First-principles data

| crystal | case | theory | remark | initial-state O 1s binding energy relative to the average for oxygen in the defect-free film [eV] | initial-state O 1s core-level shift (CLS) from the same atom's binding energy in the pristine structure [eV] |
|---|---|---|---|---|---|
| amorphous InGaZnO4 cooled from the melt at 3 K/ps | O atom (bonded to 2 Ga and 1 Zn; 2.28 Å from the defect) at an O vacancy holding one H (charge -1; as H on metal; the missing O was bonded to 2 Ga and 1 Zn; nearest metals Zn at 1.4 Å, Ga at 1.4 Å, Ga at 2.0 Å, Zn at 3.4 Å and Zn at 3.7 Å) | r2SCAN | not checked against measurements; a learned potential made the glass; it may ionize in a larger cell; metals trap two of the electrons, and in HSE06 such forms are almost never as stable as charge +1; without the cell's charged background, about 0.2 eV higher per unit of positive charge; with the core hole its sign may differ | -0.10 | 0.48 |